First-principles data

With r2SCAN with the gap of HSE06, with independent particles, we obtain for ZrPtGe (space group F-43m, no. 216) a film extinction coefficient at 365 nm of 3.56 and an optical constant n of the film at a wavelength of 365 nm of 4.43.